First-principles data

Q: What does DFT-HSE06 give for Zn2SnSiN4 (I-4) (+2% biaxial strain in the (001) plane)?
A: The theoretical smallest direct gap is 2.836 eV.

Task: estimate the DFT-HSE06 result for CaAl2O4 (P6322).
Answer: theoretical smallest direct gap 5.085 eV

Task: estimate the r2SCAN+D4 result for Te2P2S (R-3m) (fixed Te2As2S cell).
Answer: theoretical smallest direct gap 0.785 eV

Experimentally, MgTe (β, wurtzite, P63mc) at ambient pressure has a band gap of 3.49 eV (direct).
Q: What does sX-LDA give for wurtzite MgTe (P = 2 GPa)?
A: The theoretical smallest direct gap is 3.296 eV.

Task: estimate the OFR2 result for TlGeSbBr6 (P312).
Answer: theoretical smallest direct gap 1.989 eV

Q: What does DFT-HSE06 give for MgSO4 (Pmn21)?
A: The theoretical smallest direct gap is 8.124 eV.

Task: estimate the optPBE-vdW result for Pb5HgSe6 (C2/m).
Answer: theoretical smallest direct gap 0.897 eV

Q: What does DFT-HSE06 give for BaWS4 (I41/amd)?
A: The theoretical smallest direct gap is 2.375 eV, the hole mass (harmonic mean over directions) is 2.259 m_e, the elastic constant C11 is 38.54 GPa, the elastic constant C12 is 5.00 GPa, the elastic constant C13 is 13.91 GPa and the elastic constant C33 is 79.49 GPa.